Computed values

crystal, symmetry, system, theory, distance from Mg to its farthest first-shell neighbor [Å], strain component in the direction normal to (001) [%]
ordered Mg₀.₁₂₅Zn₀.₈₇₅O, C2/m, (001) plane strained biaxially by +0.5%, PBEsol, 2.119, -0.498